Simulation summary

crystal  symmetry  case  method  remark  result
wurtzite GaN  P63mc  Fe substituting for Ga adjacent to P substituting for N (Fe_Ga–P_N), charge 0, spin 5/2, about C3v symmetry, nucleus: Fe with 3 N at 1.95 Å and 1 P at 2.25 Å, part of the defect and with the most spin  HSE06  -  net spin on the atom (in its Voronoi cell) 4.014 electrons; net s spin on the atom (in its PAW sphere) 0.019 electrons; net p spin on the atom (in its PAW sphere) 0.093 electrons; net d spin on the atom (in its PAW sphere) 3.805 electrons
layered hexagonal phase of AlN containing gallium at 12.5% and lutetium at 12.5% of the cation sites, constrained to stay flat  -  stress-free, one quasi-random Al36Ga6Lu6N48 cell  r2SCAN+rVV10  -  volume per cation site 21.14 Å³; c/a ratio 1.273
Nb at the coincidence interface between Ru(0001) and bcc Ta(110)  -  one solute atom per 0.76 nm², matched at 6:5 surface cells, rotated by 19.5°, Ta strained by 0.2% and -1.8%  RPBE  the same calculation in r2SCAN missed its lab check; an idealized interface, with no sites tried inside the Ta; the conductor would break within itself first  Rice-Wang change in the work of separation per solute atom (negative if embrittling) (solute on the Ta fracture surface) 1.76 eV
ferroelectric Pca2_1 ZrO2(001) film sandwiched between Mo(110) electrodes under short-circuit conditions  -  8 cation planes thick, bcc Mo strained to fit the film, abrupt single-domain model, polarization counted from cubic fluorite, with 1/2 H added for each outermost cation at its top interface, polarized toward the top interface  LDA on r2SCAN+rVV10 geometries  not checked against measurements  out-of-plane electric field in the film (negative if it opposes the polarization) -0.4 MV/cm
the second transition state in the aqueous cleavage of the Si-C bond of SiF3-CH2Si(OH)3 (a cluster model of SiC or SiCO) by OH⁻  -  3 further explicit waters, etchant at 1 mol/L, associative path; at this point: Si-C breaks and H transfer  B3LYP-D4/C-PCM  -  Si-C distance (bond to the leaving group) 2.160 Å; magnitude of the imaginary frequency 1442 cm-1
cluster of 4 aluminum atoms on the otherwise adsorbate-free (110) face of rutile TiO2  -  unreacted with the surface  rev-vdW-DF2  the same calculation in r2SCAN+rVV10 missed its lab check; an atom lies within the surface; the lowest form lies wholly beneath the top layer; the two forms lie at unlike depths, so it's no preference of shape; depends on the slab's thickness  energy of the heaped or upright form less the flat-lying form 2.51 eV
cubic diamond (C)  -  Al substitutional adjacent to an O substitutional (Al_C–O_C), charge -2, C1 symmetry  r2SCAN  -  bond length O-C (at the defect) 1.285 Å; net spin moment 1 μB
Ni36Al54O10 (amorphous)  -  melt-quenched  LDA on PBEsol geometries  its elements have begun to separate, so it may depend on the cell's size; a learned potential made the glass  density of states at the Fermi level 0.33 states/(eV atom)
amorphous Si2N2O terminated with 1.7 NH2, 3.4 OH and 3.4 NH groups per nm²  -  etch step (*NH)(*O)SiF2 + HF(g) + HF(g) → (*NH)SiF3 + *OH + HF(g) (HF breaking the Si-O back bond, with a second HF as the proton's relay; once the site has reacted with 1 HF), at the Si that starts bonded to F at 1.58, F at 1.60, O at 1.62 and N at 1.68 Å, whose 1.62 Å bond breaks, 1.18 nm² cell  r2SCAN+rVV10  this method missed its lab check on barriers; a higher saddle may lie on the way; its edge-sharing tetrahedra may be unusually reactive; one patch of a glass that a learned potential made; one site of one small amorphous model; the saddle covers only a later part of the step; the surface is metastable, as it has a lower form  transition-state energy (relative to the separated reactants) 0.19 eV
the reaction Ti(cyclo[CCHCHCHCH])(Cp)* → Ti(Cp)* + cyclo[CCHCHCHCH]* on Si/Ti-terminated C54-TiSi2(131) (axes a < b < c)  -  -  harmonic transition-state theory on rev-vdW-DF2  this method missed its lab check on barriers; an adsorbate's ring lies on the surface, and has nearly left its metal; the saddle has no imaginary mode on a rigid slab  log10 of the forward rate constant in s⁻¹ (200 °C) 6.6; log10 of the forward rate constant in s⁻¹ (300 °C) 7.7; log10 of the forward rate constant in s⁻¹ (400 °C) 8.5
m-ZrO2  -  C substituting for O (C_O), on the O site with 3 Zr neighbours at a mean 2.09 Å, net spin 2 μB at charge +2 and 1 μB at charge +1, in a metastable form at charge +1  HISS  one charge is never the lowest (negative U); the spin is unsure; this method missed its lab check  transition level above valence band (+2/+1) 3.65 eV; transition level below conduction band (+2/+1) 2.49 eV
single Co adatom on Cu(1 ML, pseudomorphic)/Ir(111)  -  -  transition-state theory on r2SCAN+rVV10  not checked against measurements; the added element's arrangement is assumed; only a scale, as the barrier is under 3 kT  rate per path of hopping in the easiest direction (100 °C) 1.9e+11 s⁻¹; rate per path of hopping in the easiest direction (250 °C) 4e+11 s⁻¹; rate per path of hopping in the easiest direction (400 °C) 6.1e+11 s⁻¹